First-principles data

- AlCaSi in #109, Sb substitutional on Si, 1/10 substitution: hybrid DFT (HSE06) substitutional energy -0.25 eV
- BiNO₄ in #39, two-dimensional (2D) nanosheet, 1 monolayer: r2SCAN+D3(BJ)-ATM cleaving energy 0.22 J/m²
- LaSbO₄ (lanthanum orthoantimonate) in #15: HISS theoretical Eg 5.19 eV
- CHf₆N₆Zr in #8, O substitutional on N (site 2 of 6), 1/18 substitution: hybrid DFT (HSE06) substitutional energy -0.90 eV
- beta-lead dioxide in #136, Mg substitutional on Pb, 1/8 substitution: DFT (PBEsol) total magnetization of the cell 1.986 μ_B, maximum atom-resolved spin moment 0.256 μ_B
- Mo₈V₃ in #12, (100) slab, 14.1 Å thin film: hybrid DFT (HSE06) electronic DOS in a window of about ±0.2 eV centered on the Fermi energy 0.554 states/eV per atom
- Hf4NbS10 in C2/m, sheet, 1 layer: rVV10 ΔHf -1.47 eV atom⁻¹
- CaF₆Mn in #149, La substitutional on Ca, 1/6 substitution: r2SCAN+rVV10 theoretical maximum bandgap in the neighbourhood of the Fermi energy 3.090 eV, theoretical occupied-unoccupied gap 0.000 eV